Computed values

## La2O2(O2) in C2/m, self-trapped electron
r2SCAN results
polaron self-trapping energy: 2.68 eV
energy level below the conduction band minimum: 4.15 eV
lattice deformation energy: 1.47 eV

## ordered Sc₀.₁₂₅Al₀.₈₇₅N in Cm, monoclinic, excess electron self-trapped as a small polaron
r2SCAN results
remark: no self-trapped carrier was found
polaron self-trapping energy: 0.00 eV

## Ge3 O8 Sr2 in C2/m, monoclinic, excess electron self-trapped as a small polaron
r2SCAN results
polaron self-trapping energy: 0.04 eV
energy level below the conduction band minimum: 1.83 eV
lattice deformation energy: 1.79 eV

## Ba2TeSe2 in I4/mmm, self-trapped hole
r2SCAN+rVV10 results
remark: no self-trapped carrier was found
polaron self-trapping energy: 0.00 eV

## ordered Mg₀.₇₅Zn₀.₂₅O in P4/mmm, tetragonal, excess electron self-trapped as a small polaron
r2SCAN results
remark: no self-trapped carrier was found
polaron self-trapping energy: 0.00 eV

## C6H4N4O3Zn in P21/c, self-trapped electron
r2SCAN+rVV10 results
remark: the carrier may be free
polaron self-trapping energy: 0.36 eV
energy level below the conduction band minimum: 0.85 eV
lattice deformation energy: 0.49 eV
activation energy for hopping: 0.36 eV

## Ir1 S1 Sb1 in Pbca, orthorhombic, excess electron self-trapped as a small polaron
r2SCAN results
remark: no self-trapped carrier was found
polaron self-trapping energy: 0.00 eV

## Mg3 O6 W1 in R-3, rhombohedral, excess electron self-trapped as a small polaron
r2SCAN results
polaron self-trapping energy: 0.83 eV
energy level below the conduction band minimum: 1.91 eV
lattice deformation energy: 1.08 eV

## F2 O3 Te2 in P-1, triclinic, self-trapped hole (STH)
r2SCAN+rVV10 results
polaron self-trapping energy: 0.60 eV
trap level above the valence band edge: 1.75 eV
lattice deformation energy: 1.15 eV
activation energy for hopping: 0.29 eV

## MgCdTe2 in R3m, self-trapped electron
r2SCAN+rVV10 results
remark: no self-trapped carrier was found
polaron self-trapping energy: 0.00 eV

## α-YSF in P4/nmm, tetragonal, excess electron self-trapped as a small polaron
r2SCAN results
remark: no self-trapped carrier was found
polaron self-trapping energy: 0.00 eV

## Sn2TeSe6 in C2/m, self-trapped hole
r2SCAN+rVV10 results
remark: no self-trapped carrier was found
polaron self-trapping energy: 0.00 eV

## orthorhombic Zr₂WO₄(PO₄)₂, self-trapped hole (STH)
r2SCAN results
polaron self-trapping energy: 0.88 eV
trap level above the valence band edge: 2.23 eV
lattice deformation energy: 1.35 eV

## Ga1 O4 V1 in Cmcm, orthorhombic, self-trapped hole (STH)
r2SCAN results
polaron self-trapping energy: 0.16 eV
trap level above the valence band edge: 0.93 eV
lattice deformation energy: 0.77 eV

## Al1 Ba2 Se5 Y1 in P-1, triclinic, excess electron self-trapped as a small polaron
r2SCAN+rVV10 results
remark: no self-trapped carrier was found
polaron self-trapping energy: 0.00 eV

## Ba1 Cu2 F2 Se2 Sr1 in P4mm, tetragonal, excess electron self-trapped as a small polaron
r2SCAN results
remark: no self-trapped carrier was found
polaron self-trapping energy: 0.00 eV

## Se8 Sn2 Zr3 in C2/m, monoclinic, self-trapped hole (STH)
r2SCAN+rVV10 results
remark: no self-trapped carrier was found
polaron self-trapping energy: 0.00 eV

## ordered InAs₀.₅P₀.₅ in P-4m2, tetragonal, excess electron self-trapped as a small polaron
r2SCAN+rVV10 results
remark: no self-trapped carrier was found
polaron self-trapping energy: 0.00 eV

## C1 N4 Si2 in Aea2, orthorhombic, self-trapped hole (STH)
r2SCAN results
polaron self-trapping energy: 0.30 eV
trap level above the valence band edge: 0.79 eV
lattice deformation energy: 0.49 eV

## MgNH in P6/m, self-trapped electron
r2SCAN results
remark: no self-trapped carrier was found
polaron self-trapping energy: 0.00 eV

## SrCa2O3 in P-3m1, self-trapped electron
r2SCAN results
remark: no self-trapped carrier was found
polaron self-trapping energy: 0.00 eV

## Y3Au3Bi4 in I-43d, self-trapped electron
r2SCAN+rVV10 results
remark: no self-trapped carrier was found
polaron self-trapping energy: 0.00 eV

## Ge1 O4 Ti1 in Cmmm, orthorhombic, self-trapped hole (STH)
r2SCAN results
polaron self-trapping energy: 0.07 eV
trap level above the valence band edge: 0.84 eV
lattice deformation energy: 0.77 eV

## S2 Se1 Zn3 in Cc, monoclinic, self-trapped hole (STH)
r2SCAN results
remark: no self-trapped carrier was found
polaron self-trapping energy: 0.00 eV

## In2 Mg2 Se5 in P-3m1, trigonal, excess electron self-trapped as a small polaron
r2SCAN+rVV10 results
remark: no self-trapped carrier was found
polaron self-trapping energy: 0.00 eV

## ordered Hf₀.₂₅Zr₀.₇₅O₂ in I-42m, tetragonal, excess electron self-trapped as a small polaron
r2SCAN results
polaron self-trapping energy: 0.31 eV
energy level below the conduction band minimum: 1.25 eV
lattice deformation energy: 0.94 eV

## Lu2 Mo3 O12 in Pbcn, orthorhombic, self-trapped hole (STH)
r2SCAN results
polaron self-trapping energy: 0.65 eV
trap level above the valence band edge: 1.59 eV
lattice deformation energy: 0.94 eV
activation energy for hopping: 0.24 eV

## Ag7TaS6 in Pc, self-trapped electron
r2SCAN results
remark: no self-trapped carrier was found
polaron self-trapping energy: 0.00 eV

## Bi4 P6 Se18 in P-1, triclinic, excess electron self-trapped as a small polaron
r2SCAN+rVV10 results
polaron self-trapping energy: 0.04 eV
energy level below the conduction band minimum: 0.46 eV
lattice deformation energy: 0.42 eV

## delafossite CuAlO₂ in R-3m, rhombohedral, self-trapped hole (STH)
r2SCAN results
remark: no self-trapped carrier was found
polaron self-trapping energy: 0.00 eV

## Ba2 Mg1 O7 Si2 in C2/c, monoclinic, excess electron self-trapped as a small polaron
r2SCAN results
polaron self-trapping energy: 0.05 eV
energy level below the conduction band minimum: 0.87 eV
lattice deformation energy: 0.82 eV

## SrGa2O4 in P21/c, self-trapped hole
r2SCAN results
polaron self-trapping energy: 1.16 eV
trap level above the valence band edge: 2.64 eV
lattice deformation energy: 1.48 eV
activation energy for hopping: 0.73 eV